First-principles data

Task: estimate the r²SCAN result for a Zn atom (bonded to 4 O; 3.18 Å from the defect) at interstitial H (charge -1; as H on metal; nearest metals Zn at 1.6 Å, Ga at 2.6 Å, Zn at 2.7 Å, Zn at 3.0 Å and Ga at 3.0 Å) in a-Ga-Zn-O (cation ratio Ga:Zn = 1:5) (remark: not checked against measurements; a learned potential made the glass; usually not the lowest form at this charge; includes a lasting rearrangement of the glass; without the cell's charged background, about 0.2 eV higher per unit of positive charge; with the core hole its sign may differ).
Answer: initial-state Zn 1s binding-energy shift (relative to its element's mean in the defect-free film) -0.17 eV and initial-state Zn 1s binding-energy shift (relative to the same atom without the defect) 0.07 eV

Task: estimate the r²SCAN result for a Zn atom (bonded to 4 O; 3.05 Å from the defect) at interstitial H (charge -1; as H on metal; nearest metals Zn at 1.7 Å, Zn at 1.7 Å, Zn at 3.1 Å, Zn at 3.1 Å and Zn at 3.3 Å) in a-In–Ga–Zn–O with cation ratio In:Ga:Zn = 1:3:6 (remark: such values missed their lab check; a learned potential made the glass; usually not the lowest form at this charge).
Answer: quadrupole coupling C_Q of ⁶⁷Zn 19.6 MHz and field-gradient asymmetry η 0.42

Task: estimate the r²SCAN with HSE06 band edges result for W on Zr's site in ZrSiO4 [I41/amd] (with the pure elements as reservoirs) (remark: not checked against measurements).
Answer: formation energy with Fermi level in mid gap 6.51 eV and most stable charge with Fermi level in mid gap 1 e

Task: estimate the PBEsol on HSE06 geometries result for Sr on Hf's site next to Ta on Hf's site in HfO2 [Pca21] (charge 0, spin 1/2, about C1 symmetry, nucleus: Hf with 7 O at 2.02 to 2.25 Å, 2.08 Å from the atom with the most spin) (remark: this charge is never the stable one; the electron may be partly the host's own).
Answer: net spin on the atom (in its Voronoi cell) -0.009 electrons

Q: What does r²SCAN give for an O atom (neighbours Ga at 1.88 Å (which has 4 O), Zn at 1.97 Å (4 O), In at 2.05 Å (5 O); 2.72 Å from the defect) at an O vacancy (charge 0; the missing O was bonded to 1 In and 2 Ga; nearest metals Ga at 1.5 Å, In at 1.9 Å, Ga at 2.2 Å, Ga at 3.4 Å and Ga at 3.5 Å) in amorphous In-Ga-Zn oxide (In:Ga:Zn = 3:2:1) (remark: such values missed their lab check; a learned potential made the glass)?
A: The quadrupole coupling C_Q of ¹⁷O is -4.36 MHz and the field-gradient asymmetry η is 0.83.

Q: What does HSE06 ΔSCF on r²SCAN+rVV10 geometries give for an O atom (in C3H8O2V; bonded to C and V; accepting an H bond from O) of the adsorbed product of the step O-VO(OiPr)2* → O-VHO(OiPr)* + Me2C=O (earlier: VO(OiPr)3 binds at O-H and loses OiPr as iPrOH) on α-cristobalite SiO2(101) with 4.9 single silanols per nm² (coverage 0.61 per nm²) (remark: its lab check passed, but had no case like this; the product may have lower forms)?
A: The core-level O 1s binding energy (from the vacuum level of the adsorbate-free surface, calibrated to one measured line) is 537.71 eV and the core-level O 1s binding-energy shift (relative to the substrate's own line) is -0.24 eV.

Q: What does r²SCAN+rVV10 give for an isolated Al adatom on Al(111) with 0.25 ML of Mg substituted into the surface layer (remark: this method missed its lab check on metal adatoms; the added element's arrangement is assumed)?
A: The adsorption energy from the free atom (negative if bound) is -3.137 eV.

Task: estimate the HISS result for substitutional F at the O site in a-InGaZnO with In:Ga:Zn = 2:1:3 (avg. over sites) (remark: a learned potential made the glass; not checked against measurements; some of the neutral vacancies are shallow in r2SCAN, and may ionise in a larger cell).
Answer: Fermi level, counted upwards from the conduction band minimum, at which the ion takes two electrons and parts into a neutral O vacancy and a distant ion (charge +1) 0.46 eV

Q: What does transition-state theory on HSE06-D3(BJ)//r²SCAN+rVV10 with a ωB97M-V cluster correction give for the reaction Si-H* + Ti(OMe)4 → Si-Ti(OMe)3* + MeOH (ligand exchange on a hydrogen-ended surface) on hydrogen-passivated Si(100)-2×1 surface with one H bonded to each dimer Si atom (cell area 1.18 nm²) (remark: not checked against measurements)?
A: The log10 of the rate constant of crossing the barrier in s⁻¹ (from the adsorbed state, 100 °C) is -5.6, the log10 of the rate constant of crossing the barrier in s⁻¹ (from the adsorbed state, 200 °C) is -1.7, the log10 of the rate constant of crossing the barrier in s⁻¹ (from the adsorbed state, 300 °C) is 0.8 and the log10 of the rate constant of crossing the barrier in s⁻¹ (from the adsorbed state, 400 °C) is 2.5.

Task: estimate the r²SCAN result for B on Al's site next to Ga on Al's site in wurtzite AlN [P63mc] (charge 0, atom: N with 1 B at 1.67 Å, 2 Al at 1.93 Å and 1 Ga at 1.99 Å, 1.7 Å from the defect).
Answer: Bader charge of N (ground state) -2.14 e and change in the Bader charge of N (from the perfect crystal) 0.27 e

Q: What does ωB97M-V/SMD//B3LYP-D4 give for the second transition state in the aqueous cleavage of the Ge-O bond of Ge(OH)3-OGe(OH)3 (a cluster model of GeO2) by oxalic acid (3 further explicit waters, etchant at 1 mol/L, associative path; at this point: H transfer)?
A: The Ge-O Wiberg bond order (bond to the leaving group) is 0.70, the intrinsic atomic orbital charge on the central Ge is 1.74 e and the intrinsic atomic orbital charge on the leaving O is -0.93 e.

Task: estimate the PBEsol ΔSCF on r²SCAN+rVV10 geometries result for a Zr atom (bonded to 3 N, H and 5 C, and to O of the surface) of intact adsorbed ZrCp(NMe2)3 on bare (-111) surface of monoclinic ZrO2 (surface concentration Γ = 0.75 nm⁻²) (remark: its lab check passed, but had no case like this; its calibration, in a metal, may not carry over; less sure for a transition metal in a compound).
Answer: core-level Zr 3d5/2 binding energy (from the vacuum level of the adsorbate-free surface, calibrated to one measured line) 186.53 eV

Q: What does r²SCAN+rVV10 give for anatase TiO2:Be,Sb (1 Be and 2 Sb at Ti sites, 16-formula-unit cell) (lowest in energy of the arrangements tried, cell shape and volume relaxed) (remark: this method missed its lab check; the rutile cell is partly reconstructed; the rutile cell can't hold a distortion that may lower it; these methods wrongly put other TiO2 phases below rutile)?
A: The energy relative to the rutile phase is 61.5 meV per formula unit.

Task: estimate the r²SCAN on HSE06 geometries result for a sulfur-on-oxygen substitution in α-Al2O3 [R-3c, no. 167] (charge +1, spin 1/2, about C2 symmetry, nucleus: O with 4 Al at 1.83 to 1.98 Å, 2.91 Å from the atom with the most spin, mean of 2 alike) (remark: this charge is never the stable one).
Answer: net spin on the atom (in its Voronoi cell) 0.013 electrons

Q: What does PBEsol on r²SCAN geometries give for migration of the lithium interstitial in Nb [Im-3m, no. 229] (remark: not checked against measurements; too small to resolve in some methods; activation energies built on it missed their lab check)?
A: The migration barrier (in all three dimensions) is 0.01 eV.

Task: estimate the r²SCAN result for the C-P pair (interstitial C and P on Ru's site) in Ru [P63/mmc] (96-site supercell, 4.55 Å apart, sharing 1 host neighbour, C beside 6 Ru) (remark: not checked against measurements; the interaction reaches far, so further shells and periodic images may matter).
Answer: binding energy (positive if they attract) 0.171 eV

Task: estimate the rev-vdW-DF2//r²SCAN+rVV10 result for the etch step (*Ge)SiH3 + HF(g) + H2O(g) → *GeH + H2O(g) + SiH3F(g) (HF breaking the last Si-Ge back bond, with H2O as the proton's relay) on Ge(111) with a monolayer of H (one on each outermost Ge atom) (cell area 1.25 nm²) (remark: r2SCAN+rVV10 missed its lab check on barriers).
Answer: activation barrier (from the adsorbed state) 0.89 eV, transition-state energy (relative to the separated reactants) 0.21 eV and reverse barrier (from the adsorbed products) 1.33 eV

Task: estimate the HSE06 on r²SCAN geometries result for an In atom (bonded to 6 O; 2.74 Å from the defect) at interstitial H (charge -1; as a hydroxyl; nearest metals In at 2.5 Å, Zn at 2.6 Å, In at 2.7 Å, In at 2.7 Å and Zn at 2.8 Å) in amorphous In-Ga-Zn oxide (In:Ga:Zn = 1:2:1) (remark: such values missed their lab check, which had only other elements; a learned potential made the glass; it may ionize in a larger cell; metals trap two of the electrons, and in HSE06 such forms are almost never as stable as charge +1; includes a lasting rearrangement of the glass).
Answer: quadrupole coupling C_Q of ¹¹⁵In 97 MHz

Q: What does RPBE ΔSCF on r²SCAN+rVV10 geometries give for a C atom (bonded to H and 2 C, and to 2 Co of the surface; one of 2 alike) of intact adsorbed RuCp2 on clean (0001) surface of cobalt (surface concentration Γ = 1.19 nm⁻²) (remark: not checked against measurements; partly dissociated, with a bond stretched by over 18%; at best metastable, as a reacted form is lower)?
A: The core-level C 1s binding-energy shift (relative to C bonded to H, 2 C and Ru in gaseous RuCp2, after adding the adsorbate-free surface's work function) is -0.93 eV.

Q: What does rev-vdW-DF2 give for *Ru(C2H5)Cl(CO)3 → *Ru(C2H4)Cl(CO)3 + *H on the Al/Ru-terminated RuAl(110) facet (remark: this method puts whole depositions too far uphill; a ligand is bound by another atom than usual)?
A: The reaction energy (each species adsorbed separately) is -0.38 eV.

Q: What does r²SCAN give for an O atom (bonded to 2 Ga and 2 Zn; 3.28 Å from the defect) at an O vacancy holding one H (charge +1; as H on metal; the missing O was bonded to 2 Ga and 1 Zn; nearest metals Ga at 1.8 Å, Ga at 1.9 Å, Zn at 2.6 Å, Zn at 2.9 Å and Ga at 3.3 Å) in a-Ga-Zn-O (cation ratio Ga:Zn = 1:1) (remark: such values missed their lab check; a learned potential made the glass)?
A: The quadrupole coupling C_Q of ¹⁷O is -2.48 MHz and the field-gradient asymmetry η is 0.60.

Q: What does r²SCAN+rVV10//rev-vdW-DF2 give for I stripping from SiI2OC(CH3)(CHC(CH3)(O))* to SiIOC(CH3)(CHC(CH3)(O))* + I* on ScSi(010) with Sc/Si termination (axes c < a < b) (remark: the same calculation in rev-vdW-DF2 missed its lab check; further bonds break past the saddle)?
A: The activation barrier from the adsorbed reactant is 0.18 eV.

Task: estimate the r²SCAN with HSE06 band edges result for a ruthenium-on-zirconium substitution in PbZrO3 [Pbam, no. 55] (remark: a further charge may be stable).
Answer: lowest stable charge -4 e

Q: What does harmonic transition-state theory on r²SCAN+rVV10//rev-vdW-DF2 give for breakdown of RhCl(CO)$_2$* into RhCl(CO)* and CO* on an Rh(211) surface carrying a preadsorbed B layer of 10.3 atoms per nm² (1.07 nm² cell) (remark: the same calculation in rev-vdW-DF2 missed its lab check on clean surfaces' barriers; it may split as it lands; the slab's lower magnetic state isn't used; may be too fast, as any rise to the separated fragments isn't counted)?
A: The log10 of the forward rate constant in s⁻¹ (200 °C) is 11.0, the log10 of the forward rate constant in s⁻¹ (300 °C) is 11.4 and the log10 of the forward rate constant in s⁻¹ (400 °C) is 11.6.